First-principles data

With DFT-LDA, we obtain for Fe substituting for Mo (site 1 of 4) in Mo4SSeTe6 [Pm] (1 in 8) a calculated gap between the highest occupied and lowest unoccupied levels of 0.000 eV.
With WC, we obtain for a substitutional arsenic impurity at the carbon site in rhombohedral In2CTe [R3m] (substitution level 1/7) a calculated gap between the highest occupied and lowest unoccupied levels of 0.000 eV.
With revPBE, we obtain for a substitutional bismuth impurity at the tellurium site (next to 6 Ge) in trigonal Ge2SbAlTe5 [P3m1] (substitution level 1/20) a calculated gap between the highest occupied and lowest unoccupied levels of 0.000 eV.
With DFT (PBEsol), we obtain for a neutral Si vacancy in HfSiC2 [R3m] (28-atom cell) a calculated gap between the highest occupied and lowest unoccupied levels of 0.000 eV.
With rSCAN, we obtain for As substituting for Te (site 3 of 3) in Mo2SeTe3 [P3m1] (16.7% As) a calculated gap between the highest occupied and lowest unoccupied levels of 0.000 eV.
Calculations on neutral copper at an interstitial site in monoclinic GaAl6As5Sb2 [Cm] (supercell size: 42 atoms) with DFT-LDA yield a calculated gap between the highest occupied and lowest unoccupied levels of 0.000 eV.
With HSEsol, we obtain for a neutral vacancy on the silicon sublattice (site 9 of 13) in rhombohedral GeSi13 [R3m] (supercell size: 42 atoms) (remark: doubtful) a calculated gap between the highest occupied and lowest unoccupied levels of 0.000 eV, a net μ_spin per cell of 0.500 μB and a maximum local spin moment of 0.110 μB.
Calculations on a neutral H interstitial in β′-MoO3 [P21/c] (32-atom cell) with DFT (PBE) yield a calculated gap between the highest occupied and lowest unoccupied levels of 0.000 eV.
Calculations on a neutral phosphorus-on-gallium antisite (site 2 of 2) in monoclinic In3Ga2P3Sb2 [Cm] (supercell size: 30 atoms) with rSCAN yield a calculated gap between the highest occupied and lowest unoccupied levels of 0.000 eV.
Calculations on a substitutional cadmium impurity at the indium site (site 1 of 5) in monoclinic In5Sb4Bi [Cm] (substitution level 1/15) with DFT (PBEsol) yield a calculated gap between the highest occupied and lowest unoccupied levels of 0.000 eV.
Calculations on a substitutional gold impurity at the iron site in L21 TaFe2Al (substitution level 1/16) with DFT (PBEsol) (remark: doubtful: the moment doesn't fit the electron count, so bands are partly filled on this k-mesh) yield a calculated gap between the highest occupied and lowest unoccupied levels of 0.000 eV.
With AM05, we obtain for a neutral vacancy on the mercury sublattice (next to 1 Se and 3 Te) in triclinic Hg3ZnSe2Te2 [P1] (supercell size: 32 atoms) a calculated gap between the highest occupied and lowest unoccupied levels of 0.000 eV.
Calculations on a neutral vacancy on the nitrogen sublattice (site 3 of 8) in monoclinic ordered Ge0.5Si2.5N4 [Pm] (supercell size: 28 atoms) with r2SCAN meta-GGA yield a calculated gap between the highest occupied and lowest unoccupied levels of 0.000 eV.
Calculations on a neutral P-on-Ga antisite (site 1 of 6) in Ga3PSb2 [P3m1] (36-atom cell) with HSE06 hybrid DFT (remark: doubtful: the step to a band edge, which was taken from another method's bands, may not hold here) yield a calculated gap between the highest occupied and lowest unoccupied levels of 0.000 eV.
Calculations on a neutral native arsenic interstitial in cubic ordered AlAs0.75P0.25 [P-43m] (supercell size: 64 atoms) with HSE06@PBE yield a calculated gap between the highest occupied and lowest unoccupied levels of 0.821 eV, a net μ_spin per cell of 1 μB and a maximum local spin moment of 0.224 μB.
With HSE06 hybrid DFT, we obtain for monoclinic ordered Sn0.375Si0.125Ge0.5 [Cm] a calculated gap between the highest occupied and lowest unoccupied levels of 0.083 eV.